Within RPBE//rev-vdW-DF2, O2 on the (001) face of Al/Cu-terminated η2-CuAl in the b < c < a setting (remark: the same calculation in rev-vdW-DF2 missed its lab check on binding energies; some starts fell apart, so it may be short-lived) is found to have a harmonic-oscillator adsorption free energy at 10 Pa, 200 °C of -1.62 eV, a harmonic-oscillator adsorption free energy at 10 Pa, 300 °C of -1.38 eV and a harmonic-oscillator adsorption free energy at 10 Pa, 400 °C of -1.14 eV.